Calculated properties

DFT-PBEsol gives HfZr3Ir4Sb4 (space group P-42m) an elastic stiffness c33 of 236.0 GPa, an elastic stiffness c44 of 59.99 GPa, a highest Gamma-point phonon wavenumber of the calculated cell of 231.1 cm^-1, an excess enthalpy over a mechanical mixture of P-42m HfIrSb and P-42m ZrIrSb of -13.47 meV per atom, a Poisson's ratio (Voigt–Reuss–Hill average) of 0.316 and a longitudinal sound velocity vl (polycrystalline) of 4.609 km/s.
DFT-r2SCAN gives Y6NiGe2 (space group P-62m) an elastic stiffness c33 of 81.82 GPa, an elastic stiffness c44 of 43.66 GPa, a Poisson's ratio (Voigt–Reuss–Hill average) of 0.327, a longitudinal sound velocity vl (polycrystalline) of 4.227 km/s, a transverse sound velocity vt of the polycrystalline aggregate of 2.143 km/s and a θD^el of 244.2 K.
DFT-PBEsol predicts that SrPtCuAs2 (space group P4/nmm) has an elastic stiffness c33 of 156.7 GPa, an elastic stiffness c44 of 45.62 GPa, a Poisson's ratio (Voigt–Reuss–Hill average) of 0.327, a longitudinal sound velocity vl (polycrystalline) of 4.169 km/s, a transverse sound velocity vt of the polycrystalline aggregate of 2.112 km/s and a θD^el of 263.9 K.
DFT-r2SCAN gives SrTaNO2 (space group I4cm) an elastic stiffness c33 of 175.1 GPa, an elastic stiffness c44 of 111.2 GPa, a Poisson's ratio (Voigt–Reuss–Hill average) of 0.214, a longitudinal sound velocity vl (polycrystalline) of 5.962 km/s, a transverse sound velocity vt of the polycrystalline aggregate of 3.597 km/s and a θD^el of 500.5 K.
DFT-HSE06 gives HfZrPtAu (space group P4mm) an elastic stiffness c33 of 219.8 GPa, an elastic stiffness c44 of 86.45 GPa, a Poisson's ratio (Voigt–Reuss–Hill average) of 0.305, a longitudinal sound velocity vl (polycrystalline) of 4.126 km/s, a transverse sound velocity vt of the polycrystalline aggregate of 2.184 km/s and a θD^el of 272.0 K.
DFT (LDA) gives In5P4Sb (space group I-4m2) an elastic stiffness c33 of 88.76 GPa, an elastic stiffness c44 of 38.08 GPa, a Poisson's ratio (Voigt–Reuss–Hill average) of 0.297 and an empirically estimated Vickers hardness of 4.509 GPa.
DFT-PBEsol gives W8Ru (space group I4/mmm) an elastic stiffness c33 of 499.7 GPa, an elastic stiffness c44 of 138.2 GPa, a Poisson's ratio (Voigt–Reuss–Hill average) of 0.314, a longitudinal sound velocity vl (polycrystalline) of 5.180 km/s, a transverse sound velocity vt of the polycrystalline aggregate of 2.699 km/s and a θD^el of 360.6 K.
DFT-r2SCAN predicts that Ga13N2 (space group R-3m) has an elastic stiffness c33 of 159.0 GPa, an elastic stiffness c44 of 32.84 GPa, a Poisson's ratio (Voigt–Reuss–Hill average) of 0.284, a longitudinal sound velocity vl (polycrystalline) of 4.839 km/s, a transverse sound velocity vt of the polycrystalline aggregate of 2.659 km/s and a θD^el of 329.6 K.
DFT-PBEsol predicts that ScHfP2 (space group I41/amd) has an elastic stiffness c33 of 307.9 GPa, an elastic stiffness c44 of 54.35 GPa, a Poisson's ratio (Voigt–Reuss–Hill average) of 0.241, a longitudinal sound velocity vl (polycrystalline) of 5.946 km/s, a transverse sound velocity vt of the polycrystalline aggregate of 3.472 km/s and a θD^el of 440.5 K.
DFT-PBEsol gives Sr2CaPt7Al2 (space group R-3m) an elastic stiffness c33 of 232.2 GPa, an elastic stiffness c44 of 51.24 GPa and a Poisson's ratio (Voigt–Reuss–Hill average) of 0.304.
DFT-PBEsol gives Ta2Nb5N7 (space group P-6m2) an elastic stiffness c33 of 817.5 GPa, an elastic stiffness c44 of 238.9 GPa and a Poisson's ratio (Voigt–Reuss–Hill average) of 0.221.
DFT-PBEsol gives Sr6PtBi2 (space group P-62m) an elastic stiffness c33 of 52.22 GPa, an elastic stiffness c44 of 17.32 GPa, a Poisson's ratio (Voigt–Reuss–Hill average) of 0.287, a longitudinal sound velocity vl (polycrystalline) of 2.955 km/s, a transverse sound velocity vt of the polycrystalline aggregate of 1.616 km/s and a θD^el of 163.7 K.